First-principles data

## Y3MgN (Imma)
r2SCAN+rVV10 results
V/N: 23 Å^3/atom

## CsHgSiTe3 (C2/m)
GGA-PBEsol results
crystallographic density D_x: 5.69 g cm⁻³